Calculated properties

formula, case, theory, remark, oxygen-17 quadrupolar coupling C_Q [MHz], EFG tensor asymmetry
amorphous InGaZnO4, "O atom (neighbours Ga at 1.90 Å (which has 4 O), In at 2.11 Å (5 O), In at 2.13 Å (5 O); 2.66 Å from the defect) at an O vacancy holding one H (charge -1; as H on metal; the missing O was bonded to 1 In, 1 Ga and 1 Zn; nearest metals In at 1.8 Å, Zn at 1.9 Å, Ga at 2.1 Å, In at 2.7 Å and In at 3.5 Å)", r2SCAN, "such values missed their lab check; a learned potential made the glass; it may ionize in a larger cell; metals trap two of the electrons, and in HSE06 such forms are almost never as stable as charge +1", 3.69, 0.58